Computed values

Q: What does r²SCAN+rVV10 give for GdIrSb [#62]?
A: The shear modulus is 54 GPa and the Young's modulus is 143 GPa.

Task: estimate the r²SCAN result for NaZn2O(BO3) [#14] (element: O).
Answer: energy of a vacancy of O in a face 3.28 eV

Task: estimate the r²SCANh result for Sc18WMo2O36 [#147].
Answer: energy of formation -3.54 eV/atom

Task: estimate the r²SCAN+rVV10 result for the Sb3Te2S2 (2 0 -1) surface [#12].
Answer: work function 4.24 eV

Q: What does r²SCAN give for Fe5Ni3 [#65]?
A: The volume is 11.4 Å³/atom.

Q: What does r²SCAN give for the Sc2Tc3Si4 (0 1 0) surface [#14]?
A: The surface energy is 2.18 J/m2.

Q: What does r²SCAN give for BaSr2Sn3O9 [#5]?
A: The energy of formation is -2.46 eV/atom.

Task: estimate the r²SCAN result for the Hf5CrSb2 (2 1 0) surface [#140].
Answer: surface energy 1.52 J/m2

Q: What does r²SCANh give for Zn8GaO5(BO3)2(OH)3 [#5]?
A: The calculated least direct gap is 3.73 eV, the calculated band gap with spin-orbit coupling is 3.73 eV, the density is 4.10 g/cm³ and the energy above competing phases is 89 meV/atom.

Task: estimate the derived from HSE06+D3, and from the study of self-trapping (r²SCAN, with the carrier's self-interaction removed), with any spin-orbit correction result for La3In5O12 [Ia-3d].
Answer: calculated band gap, with any spin-orbit shift, less the depth of the self-trapped hole's level 2.11 eV

Task: estimate the r²SCAN+D4 result for AlSb24As7S48 [Cm].
Answer: energy of formation -0.29 eV/atom

Task: estimate the r²SCAN result for the (021) surface of Gd8Ga7AlO24 [P-1].
Answer: surface energy 1.41 J/m2

Task: estimate the r²SCAN result for Y2SeS [R3m].
Answer: net moment 0.00 μB/atom

Task: estimate the r²SCAN result for Ag2CdSiSeS3 [#31].
Answer: density 4.80 g/cm³, energy above competing phases 17 meV/atom and cohesive energy 3.40 eV/atom

Task: estimate the HSEsol result for Cs2HgIBr3 [P21/m].
Answer: net moment 0.00 μB/atom

Task: estimate the r²SCAN result for BaRh5Sb3 [#63].
Answer: bulk modulus 127 GPa

Q: What does r²SCAN give for Co5Ru11 [#123] (remark: the magnetic order is undecided)?
A: The net moment is 0.10 μB/atom.

Task: estimate the r²SCAN+rVV10 result for Chevrel-phase Mo3Se4.
Answer: bulk modulus 42 GPa

Q: What does r²SCAN+rVV10 give for KSrTa2O6 [#123]?
A: The energy above competing phases is 2 meV/atom and the states at Fermi level is 0.18 per eV per atom.

Q: What does r²SCAN+rVV10 give for the Ag4Zn3Al2 (1 2 -1) surface [#2]?
A: The surface energy is 1.22 J/m2.

Task: estimate the a learned potential, quasi-harmonic to first order, on a structure that the potential relaxed and DFT didn't result for spinel Ni2GeO4.
Answer: thermal expansion along c at 300 K by a learned potential 5.6 10⁻⁶/K

Q: What does HSE give for YCu4Rh3(SO4)8 [#12]?
A: The net moment is 0.00 μB/atom.

Task: estimate the HSE result for huntite-type NdGa3(BO3)4 (remark: 4f levels left out).
Answer: calculated least direct gap 6.80 eV and calculated band gap with spin-orbit coupling 6.61 eV

Q: What does r²SCAN give for 2H-Ag?
A: The energy of formation is 0.01 eV/atom.